First-principles data

r2SCAN+rVV10 run on Y/Al co-doped BaTiO3 perovskite (3 Y replacing Ba and 3 Al replacing Ti per 8 f.u.), one quasi-random cell, stress-free, space group P1 (remark: not checked against measurements) finished: average bond length at the Ba sites = 2.776 Å, min. Ba bond length = 2.616 Å, effective coordination number of Ba = 11.3, maximum displacement of barium atoms from their ideal sites = 0.12 Å, average bond length at the Y sites = 2.486 Å, min. Y bond length = 2.326 Å
r2SCAN+rVV10 run on perovskite BaTiO3 with 1 Sr for Ba and 1 Zr for Ti in 8 formula units, one quasi-random cell, stress-free, space group R3m (remark: not checked against measurements) finished: average bond length at the Ba sites = 2.845 Å, min. Ba bond length = 2.752 Å, effective coordination number of Ba = 11.9, maximum displacement of barium atoms from their ideal sites = 0.11 Å, average bond length at the Sr sites = 2.791 Å, min. Sr bond length = 2.669 Å